Calculated properties

DFT (PBEsol) run on Pb3Ti2SnO9 (P4mm), H_i^{0}, supercell size: 30 atoms (remark: doubtful: the moment doesn't fit the electron count, so bands are partly filled on this k-mesh) finished: total magnetic moment per cell = 0.877 μ_B, maximum local spin moment = 0.188 μ_B
PBE+D3(BJ) run on ordered SnS1.5Se0.5 (P3m1), P_S (site 3 of 3), 1 of 12 replaced (remark: doubtful: the moment doesn't fit the electron count, so bands are partly filled on this k-mesh) finished: total magnetic moment per cell = 0.866 μ_B, maximum local spin moment = 0.103 μ_B